Calculated properties

## amorphous InGaZnO4 of low density (5.24 g/cm³), O atom (bonded to 1 In, 1 Ga and 1 Zn at 1.82 to 2.06 Å), defect-free, quenched sample 5
LAK on r2SCAN geometries results
remark: such values missed their lab check; a learned potential made the glass
¹⁷O NMR quadrupolar coupling parameter C_Q: 4.34 MHz

## Co(CH3CH(CH3)NCHCNCH(CH3)CH3)(iPr-dad) adsorbed on Si-terminated CoSi2(111), iPr-dad: 1,4-diisopropyl-1,4-diazabutadiene
RPBE//rev-vdW-DF2 results
remark: the same calculation in rev-vdW-DF2 missed its lab check; close to its periodic image, so may depend on the cell's size
formation energy referenced to solid Co and gas-phase CH4, NH3 and H2: 19.14 eV

## dissociation step O2(a) → 2 O(a) over Ir(111) with an acac surface density of 3.1 nm⁻², 1.61 nm² cell, acac: acetylacetonate
harmonic transition-state theory on RPBE//rev-vdW-DF2 results
remark: the layer has a lower arrangement that the search missed; the barrier may be far too high, as the path may not begin at the reactant's lowest pose; counts from the reactant's rearranged layer; the top may be too high, as its layer is in a higher form than the reactant's; the search may have missed a lower arrangement of the layer; any barrier to entering the layer is left out
log10 of the probability of reaction per impinging gas molecule at 300 °C, provided the layer does not block it: -1.7

## reaction TaCl* → Ta* + Cl* on N-terminated ε-TaN(10-11)
r2SCAN+rVV10//rev-vdW-DF2 results
remark: this method puts whole depositions too far uphill
surface reaction energy ΔE, each adsorbate in its own cell: 0.55 eV

## amorphous Ga-Zn oxide (Ga:Zn = 1:5), O atom (bonded to 1 Ga and 3 Zn; 3.68 Å from the defect) at interstitial H (charge -1; as a hydroxyl; nearest metals Zn at 2.5 Å, Zn at 2.6 Å, Zn at 2.7 Å, Zn at 3.0 Å and Zn at 3.0 Å)
HSE06 on r2SCAN geometries results
remark: such values missed their lab check; a learned potential made the glass; it may ionize in a larger cell; metals trap two of the electrons, and in HSE06 such forms are almost never as stable as charge +1
¹⁷O NMR quadrupolar coupling parameter C_Q: -2.86 MHz

## Cu2O(100) surface bearing 5.6 bridging OH groups per nm², representing the native oxide of copper, reaction [C2H5O]* + Hf(NMe2)4 → NMe2* + [C2H5O]Hf(NMe2)3 (Hf(NMe2)4 = tetrakis(dimethylamido)hafnium) at a full inhibitor layer of ethanol (bound by EtOH + OH* → C2H5O* + H2O; 5.6 per nm²), 1.43 nm² periodic slab, gas held at 10 Pa
transition-state theory on rev-vdW-DF2//r2SCAN+rVV10 results
remark: not checked against measurements; a higher saddle may lie on the way; from a constrained structure, not a true saddle; in the adsorbed product the ligand only bridges to the surface; with estimated vibrations
base-10 logarithm of the reverse rate coefficient in s⁻¹ at 250 °C: 10.2

## gaseous SbF2Br⁻, doublet, anion of: bromodifluoroantimony
ωB97X-D3(BJ) results
harm. freq. (mode 1/6, ascending): 54 cm^-1
harm. freq. (mode 2/6, ascending): 91 cm^-1
harm. freq. (mode 3/6, ascending): 152 cm^-1
harm. freq. (mode 4/6, ascending): 228 cm^-1
harm. freq. (mode 5/6, ascending): 460 cm^-1
harm. freq. (mode 6/6, ascending): 583 cm^-1

## SrPdIn [Pnma], r2SCAN structure, axes b < a < c
HSE06 + Boltzmann transport with a constant relaxation time results
remark: the same calculation in r2SCAN missed its lab check on Hall coefficients for a constant mean free path; so anisotropic that a polycrystal's value can lie far from the mean
ordinary RH (B ∥ a, B → 0, 295 K): 3.07 ×10⁻¹⁰ m³/C
weak-field ordinary Hall coefficient at 295 K with the magnetic field along the b axis: -0.998 ×10⁻¹⁰ m³/C
RH (ordinary, B → 0, B ∥ c, T = 295 K, negative if electron-like): 2.12 ×10⁻¹⁰ m³/C
direction-averaged initial slope dρ_H/dB of the ordinary Hall resistivity at 295 K (negative if electron-like): 1.40 ×10⁻¹⁰ m³/C

## gas-phase reaction MoO2Cl2 + HF → MoO2FCl + HCl
CCSD(T)//PBE0-D3(BJ) results
remark: not checked against measurements
ΔH(298 K) of reaction: 9.7 kJ mol⁻¹

## dissociative electron capture by gaseous CF3OCHF2 to give CF3OCF2⁻ and atomic hydrogen, parent molecule: difluoromethyl trifluoromethyl ether
r2SCAN-D4//ωB97X-D3(BJ) results
remark: not checked against measurements
thermodynamic energy threshold E_thr at 0 K: 2.18 eV

## perovskite SrTiO3 with 1 Sr replaced by Na and 1 O by F in a supercell of 8 formula units, stress-free monoclinic Cm phase, most stable ordering found, pseudocubic frame with a ≤ b ≤ c
PBEsol on r2SCAN+rVV10 geometries results
remark: this method missed its lab check
ion-clamped dielectric constant in the a direction: 6.01
electronic dielectric constant ε∞ along b: 6.01
optical dielectric constant along the c axis: 5.77

## dissociative electron capture by gaseous TiCl3(OAc) to form the TiCl3⁻ anion and neutral OAc
B2GP-PLYP-D3(BJ)//ωB97X-D3(BJ) results
remark: not checked against measurements
thermodynamic energy threshold E_thr at 0 K: 2.21 eV

## O vacancy near the monoclinic-HfO2(001)/amorphous-SiO2 interface, 3.5 Å from interface 2 on the m-HfO2 side, 3-fold Hf-coordinated site
HSE06 results
remark: one site in one model; this method missed its lab check
isotropic 177Hf hyperfine parameter at the most spin-polarized atom in charge state -1: 9.7 MHz

## bare Co(0001), reaction MoOF4 → MoOF3* + F*, 0.84 nm² cell
r2SCAN+rVV10 results
remark: not checked against measurements
ΔE_rxn (separated reactants → adsorbed products, surface annealed): -2.24 eV

## the gas-phase dissociation Ni(OAc)2 → Ni(OAc) + OAc
r2SCAN-D4//ωB97X-D3(BJ) results
remark: not checked against measurements; a ground state's spin is unsure
D_0: 4.17 eV

## second intermediate in the aqueous cleavage of the Si-Si bond of Si(OH)3-SiH3 (a cluster model of silicon) by F⁻, no further explicit waters, etchant at 1 mol/L, associative path; at this point: with the bond broken and a new group on the center
ωB97M-V/SMD//B3LYP-D4 results
IAO net charge q(Si) of the central atom: 2.00 e
leaving Si atom charge (IAO): -0.26 e
Wiberg bond index of the newly formed Si–F bond: 0.61

## clean Mo(110) surface, reaction C4H4N* + H2 → pyrrole + H* at a full inhibitor layer of pyrrole (bound by pyrrole → C4H4N* + ½ H2; 4.6 per nm²), 1.54 nm² supercell
r2SCAN+rVV10 results
remark: this method missed its lab check on layers' densities and losses; a higher saddle may lie on the way
surface reaction barrier starting from the adsorbed state: 0.68 eV
ETS relative to the separated reactants: 0.60 eV
maximum activation energy from any minimum along the reaction path: 1.44 eV

## cubic ruthenium monoaluminide (RuAl) [Pm-3m], free-standing wire, 0.57 nm across and running along [111],, periodic Al5Ru5 cell of 10 atoms, current parallel to the wire, at 300 K
RPBE on rescaled r2SCAN geometries results
remark: not checked against measurements
conductance in the ballistic limit: 2.17 G₀
G_ballistic/A: 0.639 ×10¹⁵ S/m²
area-normalized ballistic conductance relative to bulk: 0.473
ratio of electrical conductivity to that of the bulk for a common constant relaxation time: 0.215
majority-spin fraction of the ballistic conductance: 47 %

## cubic nickel disilicide (NiSi2) [Fm-3m], random distribution of silicon vacancies, c = 5.8/100 per lattice site, or 9% relative to Si sites only, static ions, directional average
PBEsol + Kubo-Greenwood results
remark: not checked against measurements
electrical resistivity in the T → 0 limit: 73.9 micro-ohm cm
specific residual resistivity of the defects ρ0/c: 13 μΩ cm per % of sites

## alpha-quartz silicon(IV) oxide [P3221], As_Si-P_Si, charge -1, spin 1/2, about C1 symmetry, nucleus: Si with 4 O at 1.59 to 1.63 Å, 3.11 Å from the atom with the most spin
r2SCAN on HSE06 geometries results
remark: this charge is never the stable one; the isotropic part lacks core polarization
isotropic hyperfine interaction with the ²⁹Si nucleus: -16.1 MHz
²⁹Si dipolar hyperfine coupling T (A∥ = a_iso + 2T): -1.38 MHz

## Ru at the Cu(111)/TiN(111) coincidence interface with N-terminated TiN, one solute per 0.66 nm² of interface, lattice-matched at 4:3 surface cells with a 30° twist, mismatch strain of -2.4% and -2.4% taken up by TiN
PBEsol results
remark: not checked against measurements; an idealized interface, with no sites tried inside the TiN; the two sides sheared, so it depends on the coverage
energy change on moving the solute from a substitutional site in bulk Cu to the most stable segregation site: -0.20 eV

## gaseous tris(isopropylcyclopentadienyl)lanthanum (La(iPrCp)3), C atom (bonded to 3 H and C; the higher in binding energy of 2 such; one of 2 alike), single molecule in vacuum
HSE06 ΔSCF on r2SCAN+rVV10 geometries results
remark: its lab check passed, but lacked some of these elements
C 1s BE (vs. E_vac, one-point calibration to experiment): 290.36 eV
shift in C 1s core ionisation energy relative to carbon attached to 4 H in CH4 gas: -0.48 eV

## otherwise clean Si(001)-2×1, reaction SiH2Cl* → SiHCl* + H* (decomposition of an adsorbed fragment; the group's H moves to a surface Si atom that is bonded to its site, and its Si atom bonds to a surface Si atom that is bonded to its site) at neighbouring atoms of two dimers in one row (Si-SiH2Cl and Si-Cl), 2.36 nm² cell
HSE06-D3(BJ)//r2SCAN+rVV10 results
remark: not checked against measurements; a bare dimer is flat rather than buckled in some state
energy change of the reaction: -0.17 eV

## bare Ru(0001), reaction HfI4 → HfI4* (between the inhibitors) at a full inhibitor layer of ethanol (bound by EtOH → C2H5O* + ½ H2; 5.7 per nm²), less one molecule per cell,, 1.57 nm² cell
optB88-vdW//r2SCAN+rVV10 results
remark: not checked against measurements; the inhibitors move aside, over an unknown barrier
E(adsorbed products) − E(separated reactants): -2.92 eV